DFT results

Compound	Symmetry	System	Theory	Remark	Result
Y2ScGe2	P4/mbm	(100) surface, 3.6 Å film	hybrid DFT (HSE06)	doubtful: it includes the strain energy of another functional's geometry	surface energy 1.61 J/m2
SrPd2GaSn intermetallic	P4/nmm	(100)-oriented surface, 9.2-Å-thick slab	vdW-DF3-opt1	doubtful: it includes the strain energy of another functional's geometry	surface energy 1.00 J/m2
Ir3PtGa4	P4/mmm	-	hybrid DFT (HSE06)	-	density of states within about 0.2 eV of the Fermi level 0.162 states/eV per atom
LuAgSn intermetallic	P-62m	-	MS-B86bl	-	density of states within about 0.4 eV of the Fermi level 0.185 states/eV per atom
Zr5Ru intermetallic	C2/m	-	DFT-PBEsol	-	bulk modulus 112 GPa
Ba2CuGa7 intermetallic	Cmm2	Si(Ga) defect (site 1 of 5), substituted fraction x = 1/21	DFT (r2SCAN)	doubtful	density of states within about 0.4 eV of the Fermi level 0.317 states/eV per atom
TaNiSi	P-62m	-	DFT (r2SCAN)	-	density of states within about 0.4 eV of the Fermi level 0.636 states/eV per atom
BiSbTe	Pnma	-	DFT (r2SCAN)	-	lattice constant a 8.569 Å; lattice constant b 4.269 Å; lattice constant c 11.39 Å
Cd3PbSnSe2Te3	C2	-	hybrid DFT (HSE06)	doubtful: it includes the strain energy of another functional's geometry	energy of mixing from Pb4SnSe2Te3 and Cd4SnSe2Te3 in the Imm2 structure 7.972 meV/atom
HfNiGe	Pnma	-	DFT (r2SCAN)	-	volume 15.1 Å³/atom
PbPdO2	Imma	neutral O vacancy, 32-atom cell	PBEsol+DMFT	-	largest lasting moment of a d shell in the paramagnet 0.061 μB; largest instantaneous moment of a d shell 0.905 μB
TiCuAl5	R3m	Zr substituting for Ti, 1 in 4	MACE-MPA-0 (machine-learned potential)	-	substitution energy 0.17 eV
Ag3AsS4	Pmn2_1	Br(S) defect (site 1 of 3), substituted fraction x = 1/16	GAM	-	net spin moment of the cell 1 μB; largest spin moment on one atom 0.159 μB
ordered InAs0.75Sb0.25	P1	Ge(Sb) defect, substituted fraction x = 1/4	MS0	doubtful: it includes the strain energy of another functional's geometry	substitution energy 0.91 eV
Co3Cu intermetallic	-	slab cut parallel to the (11-20) plane, ~7 Å slab cut parallel to {110} of the cubic parent structure, with Pd occupying the outermost Cu sites	DFT-PBEsol	-	density of states within about 0.2 eV of the Fermi level 1.032 states/eV per atom; spin polarisation near the Fermi level -73.77 %; largest spin moment on one atom 1.891 μB
Ga4PAsSb2	I-4	Te substituting for P, 1 in 4	DFT (LDA)	doubtful: it includes the strain energy of another functional's geometry	substitution energy 0.87 eV